First-principles data

Compound; Case; Theory; Remark; Segregation energy of Ce from the film's middle, negative if favorable [eV per Ce]
6-cation-layer unsupported (101) slab of anatase TiO2 (space group I41/amd); unpassivated slab, 2×1 in-plane supercell, 1 Ce in place of Ti per 39 Å², dopants in the outermost cation plane; LDA on r2SCAN+rVV10 geometries; the same calculation in r2SCAN+rVV10 missed its lab check; -0.921